Computed values

Calculations on CaZrCl6 [P-31c, trigonal] with r²SCAN+rVV10 yield a formation enthalpy of -2.4 eV/atom. Calculations on Zr6CoPd [I4/mmm, tetragonal] with r²SCAN yield a density of states at the Fermi level of 0.83 per eV per atom.